Calculated properties

When MgHg2Se2Te [Cm, monoclinic] is calculated with r2SCAN (remark: doubtful), the hole effective mass (harmonic mean over directions) is 0.142 mₑ. When RhCu2Al [I4/mmm, tetragonal] is calculated with r2SCAN+rVV10, the cell volume per atom is 12.5 Å³/atom. When Hf3CO2 [Immm, orthorhombic] (biaxial ε∥ = -2%, (001) plane) is calculated with r2SCAN, the N(E) within ~0.2 eV of EF is 0.254 states/eV per atom, the elastic strain energy is 13.26 meV atom⁻¹ and the mean biaxial stress (tension positive) is -9.373 GPa. We ran PET-MAD-S 1.6 (machine-learned potential) on FrK2F3 [P-3m1, trigonal] (under uniaxial strain of +2.4% in the [0001] direction) and found that its wavenumber of the lowest-lying optical phonon at the Brillouin zone centre (negative if imaginary) is 39.23 cm^-1. We ran r2SCAN on Ba3La4Se9 [R3] and found that its static k value is 13.8. When Mg3InGaO6 [R3m, rhombohedral] is calculated with SOGGA (remark: doubtful: it includes the strain energy of another functional's geometry), the ΔHf is -2.26 eV atom⁻¹. We ran HSE06 on Zr4IrCu [Cmmm, orthorhombic] and found that its cell volume per atom is 19.3 Å³/atom. We ran PBEsol on MgCdAl4O8 [F-43m, cubic] and found that its bulk modulus is 190 GPa. We ran PET-OMAD-S (machine-learned potential) on In5As2Sb3 [R3m, rhombohedral] (biaxial ε∥ = +1.5%, (11-20) plane) (remark: without LO-TO splitting) and found that its ω_max(Γ) is 201 cm^-1. When RbNaMgZnAs2 [Pmm2] is calculated with PBE0-1/3 (remark: doubtful: it includes the strain energy of another functional's geometry), the ΔH_mix relative to RbNaMg2As2 (P4mm) and RbNaZn2As2 (P4mm) is -7.414 meV atom⁻¹. We ran HSE06 on TiAl2Si [I4/mmm] (on the lattice of ZrAl2Si) and found that its N(E) within ~0.2 eV of EF is 0.377 states/eV per atom and its mean Fermi velocity ⟨vF⟩ is 4.558 10⁵ m/s. We ran PET-OMat-S (machine-learned potential) on Sn2Ge2STe3 [R3m, rhombohedral] and found that its bulk modulus is 30 GPa. When D022 VAl3 [I4/mmm, tetragonal] (under uniaxial strain of -0.8% in the [100] direction) is calculated with PBEsol, the cell volume per atom is 14.3 Å³/atom. We ran r2SCAN on Mo4ZnInC2 [P-6m2, hexagonal] and found that its e-ph resistivity at 300 K (I ∥ ab) is 19.91 μΩ cm, its c-axis resistivity due to electron-phonon scattering at 300 K is 162.3 μΩ cm, its electron-phonon coupling strength λ is 0.517 and its electronic mean free path at T = 300 K is 4.751 nm. We ran HSE06 on Al5N2As3 [R3m, rhombohedral] and found that its calculated electronic band gap is 0.00 eV. When InGa2AlN2As2 [Pm, monoclinic] is calculated with r2SCAN, the a is 6.391 angstrom, the unit cell dimension b is 3.565 angstrom, the cell parameter along the c axis is 6.402 angstrom, the ρ is 5.503 g/cm3, the mean nearest-neighbour distance is 2.133 angstrom and the β (conventional cell) is 108.3 deg. We ran HSE06 on CsF2 [I4/mmm, tetragonal] (shear strain of +5.4% between the [110] and [001] directions) and found that its calculated electronic band gap is 0.00 eV. When TaTi3C2 [Pm, monoclinic] is calculated with r2SCAN, the mean distance between the tantalum site and the 3 closest atoms is 2.155 angstrom. When Ge5SSe3Te [R3m, rhombohedral] is calculated with PBE0-1/3, the calculated electronic band gap is 1.24 eV. When SrAu2Al [R-3m, rhombohedral] is calculated with PBEsol, the N(E) within ~0.2 eV of EF is 0.448 states/eV per atom, the mean Fermi velocity ⟨vF⟩ is 7.511 10⁵ m/s, the modulus of rigidity (Hill average) is 26.50 GPa, the modulus of elasticity (Hill average) is 69.83 GPa, the elastic stiffness constant C11 is 127.8 GPa and the elastic stiffness constant C12 is 57.77 GPa. We ran PBEsol on SnSi5 [I-4m2, tetragonal] and found that its ΘD (elastic) is 467.5 K. When VMo7 [P4/mmm, tetragonal] is calculated with PBEsol, the resistivity ρ at 300 K is 6.2 μΩ cm. When CdGa4P4Te [R3m, rhombohedral] is calculated with r2SCAN (remark: without LO-TO splitting), the ω_max(Γ) is 371 cm^-1. We ran r2SCAN+D3(BJ) on WHfMo2S8 [P-6m2] and found that its N(E) within ~0.4 eV of EF is 0.104 states/eV per atom.